According to PBEsol, GB diffusion of S in the Σ5 (210)[001] symmetric tilt GB of fcc Cu (remark: the same calculation in r2SCAN missed its lab check) has a migration energy of the S–vacancy pair on Cu sites along [001] of 0.57 eV, a migration energy of the S–vacancy pair on Cu sites along [1-20] of 0.98 eV, a barrier to sulfur migration by an interstitial or interstitialcy mechanism along [001] of 0.52 eV and a barrier to sulfur migration by an interstitial or interstitialcy mechanism along [1-20] of 0.96 eV.